DFT results

intermetallic PtAu in Pm, monoclinic / DFT-PBEsol / minimum distance from Au to any other atom: 2.787 Å